Simulation summary

1. pristine Co(0001), surface Co atom (bonded to 9 Co, and to C and S of the adsorbate; 0.3 Å above the adsorbate-free surface's top heavy atom) beside reacted thiophene (rearranged), coverage 1.19 per nm²: RPBE ΔSCF on r²SCAN+rVV10 geometries (remark: its lab check passed, but had no case like this; its calibration, in a metal, may not carry over; other products may be lower; about the mean of a spin-split line) Fermi-referenced Co 2p3/2 XPS binding energy calibrated to a single measured peak 778.33 eV